Simulation summary

r²SCAN predicts that AlInO3 [P63mc] has a B0 of 207 GPa.
r²SCAN predicts that Al3Ga32CdN36 [P3m1] (remark: the magnetic order is undecided) has a largest atom-resolved magnetic moment of 0.15 μ_B, a saturation magnetization of 0.01 T and an absolute value of the spin polarization at EF of 70 %.
r2SCAN+U gives copper(I) vanadate [C222] a total magnetic moment per atom of 0.00 μB/atom.
r2SCANh predicts that Sn8PbZn16Si7P32 [P-4] has a calculated E_gap with SO coupling of 1.98 eV, a theoretical density of 4.20 g/cm³ and an energy above the lowest-energy combination of other phases of 22 meV per atom.